Calculated properties

S on N's site next to interstitial F in wurtzite GaN (P63mc) (charge 0, Cs symmetry) was studied in RPBE at r2SCAN's lattice, where its ⟨d(F–Ga)⟩ over 2 Ga neighbors of the defect F equals 2.016 angstrom.